* H2 on Mo(321) with 2.7 preadsorbed CH2CHCH2 per nm², slab area 1.11 × 10⁻¹⁴ cm² per cell: r2SCAN+rVV10//rev-vdW-DF2 (remark: the same calculation in rev-vdW-DF2 missed its lab check on clean surfaces) adsorption energy (negative if bound) -0.29 eV
* H2O2/HCl(aq) oxidation of SiH3-H (Si-H bond), 3 additional explicit water molecules, 1 M preassociated etchant, single-step oxidation: ωB97M-V/C-PCM//B3LYP-D4 (remark: this method missed its lab check; the change with temperature is unreliable; another saddle is lower in this method) log10 of the Eyring rate per bond in s⁻¹ (80 °C, 1 mol/L of preassociated etchant) -10.7
* low-cristobalite SiO2(101) (single-silanol coverage: 4.9 nm⁻²), band of the Si-O stretch of O bonded to Hf and Si (mixed with the Hf-O stretch of O bonded to Hf and Si; one mode per cell) at the reacting site before the step Hf-O-H* + ZrCl4 → Hf-O-ZrCl3* + HCl (earlier: HfCl4 binds at O-H and loses Cl as HCl, then H2O replaces the grafted group's Cl with OH, releasing HCl (three times)), computational cell 1.6 nm² in area: r2SCAN+rVV10 (remark: not checked against measurements) infrared intensity (per cell, field normal to the surface) 490 km/mol
* thermal ALD of MoSi2 on Si-terminated tetragonal MoSi2(112) by sequential exposure to Mo(N(CH3)2)4 and SiH3CH3, doses: 10 Pa for 2 s then 100 Pa for 10 s, with 5 s purges: a mean-field microkinetic model on optB88-vdW//rev-vdW-DF2 (worse than guessing on published processes) (remark: this model missed its lab check; growth from the precursor alone may be false; the model has no sink for the precursor's carbon, so any that stays limits growth; saturation is unsure, as dense layers rebuild the surface; unlimited, CVD-like growth from an endless supply of gas, off the film's composition, with solid Mo2C favoured) net Mo growth per cycle (400 °C) 4000 atoms/nm², net Si growth per cycle (400 °C) 750 atoms/nm²
* bare hexagonal La2O3(0001), etch step SOCl2(g) → Cl (on 2 La) + SOCl (on 1 La and 1 O), with the surface's La-O formed (SOCl2 breaking its S-Cl bond), 1.20 nm² cell: RPBE//r2SCAN+rVV10 (remark: not checked against measurements; the adsorbed state is a chemically bound adduct; the path starts from an adduct) adsorption energy before reaction (negative if bound) 0.01 eV
* β-Si3N4(0001) with a density of 6.0 nm⁻² F and 6.0 nm⁻² NH, one impact of a neutral 25 eV Ar atom, perpendicular incidence, path 0.15 Å from H lying 0.7 Å above the top and 0.52 Å from N lying 0.2 Å below the top, slab temperature 0 K, at the time of largest force on the projectile: r2SCAN+rVV10 on r2SCAN geometries (remark: not checked against measurements; one trajectory, not a mean) potential energy (relative to the slab at rest and the projectile far away) 11.47 eV
* bare amorphous HfO2 substrate, surface O atom (bonded to H and 2 Hf; donating an H bond to O; 0.2 Å above the adsorbate-free surface's top heavy atom) beside reacted EtOH (split into C2H5O (on Hf) and H (on O)), adsorbate coverage of 0.84 per nm²: r2SCAN on r2SCAN+rVV10 geometries (remark: one small patch, and a learned potential made the glass; other products may be lower) Bader charge of O (ground state) -1.36 e, Bader charge of O (with the core hole, counting its charge) -0.82 e
* P-4m2 InAlP2 doped with 1.4×10²¹ cm⁻³ Ge (12.5% of the Al sites), long-range-ordered alloy, regularly spaced neutral dopants, constrained to the pristine r2SCAN cell, no SO coupling: LAK on r2SCAN geometries (remark: not checked against measurements) energy of the conduction valley at 0.21 of the way from Γ to Z relative to the band edge (undoped host) 0.137 eV, change on doping in the energy of the conduction valley at 0.21 of the way from Γ to Z relative to the band edge -0.079 eV, energy of the conduction valley at R relative to the band edge (undoped host) 0.324 eV, change on doping in the energy of the conduction valley at R relative to the band edge 0.018 eV